## wurtzite aluminum antimonide (space group P6₃mc, #186)
r2SCAN + spin-orbit coupling results
remark: The undoped crystal's own electrons and holes change the coefficient by 10 μV/K or more up to 10¹⁸ per cm³ at 900 K, and the second set's often at heavier doping and lower temperature too. Those values hang on the gap, and on giving electrons and holes the same relaxation time. r2SCAN usually makes a gap too narrow. HSE06 gives these bands a gap of 1.42 eV
S_undoped(900 K): -284 μV K⁻¹

## CuGaRhO₄ (space group P4₁22, #91), at 600 K
r²SCAN results
100 × F_cubic/F_harmonic at classical thermal displacements: 22
percentage of the inverse lifetime of heat-carrying phonons due to four-phonon collisions: 13
100 × κC/(κP + κC): 27

## Ba2Y2O5 (space group C2/m), electrons
r2SCAN + spin-orbit coupling results
max. power factor/τ (T = 300 K): 7.2 ×10¹⁰ W/(m K² s)
max. power factor/τ (T = 600 K): 20 ×10¹⁰ W/(m K² s)
max. power factor/τ (T = 900 K): 35 ×10¹⁰ W/(m K² s)

## ferroelectric lithium niobate, conduction-band electrons
r2SCAN + spin-orbit coupling results
max. power factor/τ (T = 300 K): 43 ×10¹⁰ W/(m K² s)
max. power factor/τ (T = 600 K): 69 ×10¹⁰ W/(m K² s)
max. power factor/τ (T = 900 K): 75 ×10¹⁰ W/(m K² s)

## Sr₂Ag(PO₄)₂ (space group C2/m, #12), at 300 K
r²SCAN results
lattice thermal conductivity along the a axis within a single 100 nm grain: 1.9 W m⁻¹ K⁻¹
lattice thermal conductivity κL of an individual 100 nm crystallite along the b axis: 2.0 W m⁻¹ K⁻¹
lattice contribution to the thermal conductivity along c within one grain of size 100 nm: 1.6 W m⁻¹ K⁻¹

## Ag₂CdSiS₄ (space group I4̄2m, #121)
r²SCAN results
nearest-neighbour Si–S distance: 2.14 Å
nearest-neighbour Ag–S distance: 2.55 Å
nearest-neighbour Cd–S distance: 2.57 Å

## Cs2VF4 (space group I4/mmm), at 300 K
r2SCAN+U results
100 × F_cubic/F_harmonic at classical thermal displacements: 25
percentage of the inverse lifetime of heat-carrying phonons due to four-phonon collisions: 9
100 × κC/(κP + κC): 7

## ZrCu2Zn3 (space group P6/mmm)
r²SCAN results
λep: 0.49
share of the total EPC constant due to the three lowest-frequency phonon branches: 60 %
SC transition temperature (Tc): 0.68 K
anisotropic superconducting transition temperature: 0.79 K
Tc (McMillan): 0.79 K
critical temperature Tc estimated with the Allen–Dynes equation: 0.80 K